First-principles data

Formula & Symmetry & System & Functional & Remark & Result \\
\hline
amorphous-phase Ga$_2$O$_3$ & - & O atom (neighbours Ga at 1.82 Å (which has 4 O), Ga at 1.86 Å (4 O), Ga at 2.13 Å (5 O)), lower-energy rearrangement of defect-free quenched sample 6, with a broadening of 1 eV, photon energies calibrated to the peak measured for ZnO & r2SCAN with a full core hole & not checked against measurements; a learned potential made the glass & σ$_{peak}$ (O K-edge absorption, 1st of 2 peaks) 0.98 Mb; peak absorption cross section at the oxygen K edge (2nd peak out of 2) 0.77 Mb \\
Ge(111), with one H on each top Ge atom & - & etch step (*Ge)SiH2F + HCl(g) → *GeH + SiH2ClF(g) (HCl breaking the last Si-Ge back bond), 1.25 nm² cell & transition-state theory on HSE06-D3(BJ)//r2SCAN+rVV10 with a CCSD(T) cluster correction & r2SCAN+rVV10 missed its lab check on barriers & log10 of the rate of passage through the TS in s⁻¹ per free site from the gas-phase reactant at 1 Torr and 25 °C -19.3; log10 of the rate of passage through the TS in s⁻¹ per free site from the gas-phase reactant at 1 Torr and 250 °C -10.1; log10 of the rate of passage through the TS in s⁻¹ per free site from the gas-phase reactant at 1 Torr and 600 °C -5.0; log10 of the rate constant in s⁻¹ for passage from the adsorbed state through the TS at 25 °C -13.5; log10 of the rate constant in s⁻¹ for passage from the adsorbed state through the TS at 250 °C -2.9 \\
A-La$_2$O$_3$ & - & Y$_\text{La}$-Al$_\text{La}$ complex, charge 0, atom: Y with 7 O at 2.20 to 2.77 Å and 1 Al at 3.22 Å, part of the defect & DFT-r2SCAN & - & net Bader charge on Y in the ground state 2.19 e \\
rutile SnO2 & P42/mnm & Au on Sn's site, charge 0, spin 1/2, about C2h symmetry, nucleus: Sn with 6 O at 2.05 to 2.07 Å, 5.73 Å from the atom with the most spin, mean of 4 alike & PBEsol on HSE06 geometries & the isotropic part lacks core polarization & ¹¹⁹Sn isotropic hyperfine parameter 6.02 MHz; axial component b of the tin-119 hyperfine tensor (A∥ = A$_{iso}$ + 2b) 0.34 MHz \\
C & Fd-3m & interstitial N, net spin 1 μB at charge 0 and 0 μB at charge -1 & DFT-r2SCAN & such values missed their lab check & relaxation energy in charge state 0, from the equilibrium geometry of charge state -1 0.06 eV; S (q = 0, from the q = -1 geometry) 0.64; 1D effective phonon energy ħΩ, charge 0, 0/-1 CCD 92 meV; relaxation energy in charge state -1, from the equilibrium geometry of charge state 0 0.06 eV; S (q = -1, from the q = 0 geometry) 0.63; 1D effective phonon energy ħΩ, charge -1, 0/-1 CCD 91 meV \\
gas-phase dissociation Y(iPr)Cl2⁺ → Y(iPr)Cl + Cl⁺ & - & - & ωB97M-V//ωB97X-D3(BJ) & not checked against measurements & energy of dissociation at 0 K 10.81 eV \\
(001)-oriented polar orthorhombic Hf$_{0.5}$Zr$_{0.5}$O$_2$ (space group Pca2_1) between short-circuited (111)-oriented rhodium electrodes & - & film thickness 8 cation planes, chemically ordered alloy, face-centered cubic rhodium strained in-plane to match the film, atomically sharp interfaces, single-domain state, P measured from cubic fluorite & RPBE on r2SCAN+rVV10 geometries & the same calculation in r2SCAN+rVV10 missed its lab check; the electrode is strained by up to 5.4%; includes any change in the interface's bonding & n-type SBH difference between polarization states (away from minus toward the electrode) -0.54 eV \\
hafnium zirconium oxide HfZrO$_4$ & Pc, No. 7 & V$_\text{O}$-C$_\text{O}$ complex, polar orthorhombic phase, Hf and Zr in alternate (001) planes, charge +2, at a 3-fold site of O, C1 symmetry, local vibrational mode: the only one, an asymmetric Zr-C-Hf stretch & RPBE at r2SCAN's lattice & its lab check passed, but had no case like this; may lie within the host's longitudinal optical band & harmonic vibrational frequency 826 1/cm \\
Ti$_3$SiC$_2$ & P6$_3$/mmc, No. 194 & point defect Fe$_\text{C}$ & DFT-r2SCAN & - & Fe Bader charge -1.08 e; Fe magnetic moment 0 μB; Ω$_{rel}$ 11.4 Å³; shortest iron-titanium distance 2.10 Å; shortest iron-silicon distance 2.55 Å \\
an O vacancy with 2 N in place of 2 O beside it near the interface of amorphous La2O3 on amorphous SiO2 & - & 1.8 Å into the amorphous La2O3 from interface 1 & HISS & one site in one model; a metastable level in HSE06; involves a charge at which two N have bonded as N2 or its anion; the defect moves or rebonds away from this site; includes a wider rearrangement of the stack; the same calculation in HSE06 missed its lab check & +1/0 trap level above the valence band edge of amorphous La$_2$O$_3$ 3.15 eV \\
amorphous oxide of In and Zn in the atomic ratio 5:1 & - & O atom (bonded to 4 In; 2.45 Å from the defect) at an O vacancy (charge +2; the missing O was bonded to 3 In and 1 Zn; nearest metals Zn at 2.1 Å, In at 2.4 Å, In at 2.5 Å, In at 2.6 Å and In at 3.1 Å) & DFT-r2SCAN & such values missed their lab check; a learned potential made the glass & oxygen-17 quadrupolar coupling C_Q -0.92 MHz; quadrupolar asymmetry 0.21 \\
wurtzite GaN & - & In$_\text{Ga}$-B$_\text{Ga}$ complex, charge +1, C1 symmetry, local vibrational mode: the 9th highest of 9, in a phonon gap & DFT-r2SCAN & its lab check passed, but had no case like this & isotopic shift Δν in the harmonic approximation (¹⁰B relative to ¹¹B at the B atom of the defect) 3.7 1/cm \\
baddeleyite-type HfO$_2$ & - & Ba$_\text{Hf}$-Ba$_\text{Hf}$ complex, charge -1, spin 1/2, about C1 symmetry, nucleus: Hf with 7 O at 2.03 to 2.23 Å, 6.57 Å from the atom with the most spin & r2SCAN on HSE06 geometries & this charge is never the stable one; the isotropic part lacks core polarization & isotropic hyperfine coupling constant of ¹⁷⁷Hf 3.78 MHz; ¹⁷⁷Hf anisotropic hyperfine parameter b (A∥ = a + 2b) 0.28 MHz \\
amorphous In-Ga-Zn oxide (In:Ga:Zn = 4:1:1) & - & O atom (bonded to 1 In, 1 Ga and 1 Zn; 2.94 Å from the defect) at an O vacancy (charge +2; the missing O was bonded to 2 In and 1 Zn; nearest metals Zn at 1.9 Å, In at 1.9 Å, In at 2.3 Å, In at 3.1 Å and In at 3.2 Å) & DFT-r2SCAN & not checked against measurements; a learned potential made the glass; without the cell's charged background, about 0.2 eV higher per unit of positive charge; with the core hole its sign may differ & O 1s binding energy shift without final-state effects, relative to the O average in the defect-free film 0.38 eV; initial-state O 1s core-level shift (CLS) from the same atom's binding energy in the pristine structure 0.08 eV \\
B1 TaC & - & migration of the Zr$_\text{Ta}$–V$_\text{Ta}$ pair, path: the lowest for long-range travel & RPBE & a rival form or path lies close; not checked against measurements & lowest principal value of the elastic dipole difference, saddle point minus orientation-averaged ground state (positive = expansive) 2.3 eV; intermediate principal component of the activation elastic dipole, saddle point minus orientation-averaged ground state (positive if it expands the crystal) 10.6 eV; largest eigenvalue of ΔP$_{ij}$ = P$_{ij}$(saddle) − ⟨P$_{ij}$(ground state)⟩ averaged over orientations (positive for lattice expansion) 36.0 eV \\
initially bare CoSi2(111), ending in a Si-Co-Si trilayer, after adsorbing 8.2 Br per nm² & - & 1.10 nm² cell & r2SCAN+rVV10 & from a provisional projection & mean Br-Si ICOHP for added Br bonded to 1 Si -6.50 eV; mean BO(Br–Si) by ICOBI, added Br bonded to 1 Si 0.91 \\